Simulation summary

r2SCAN predicts that a neutral Y monovacancy (12-fold site) in Y6RuGa2 [P31m] (27-atom supercell, elemental reference states) has an E_form of 1.96 eV.

MS0 gives a neutral Na monovacancy in sodium nitride [Pm-3m] (supercell of 32 atoms, under nitrogen-rich conditions) (remark: doubtful: the cell isn't fully relaxed) an E_form of 2.08 eV.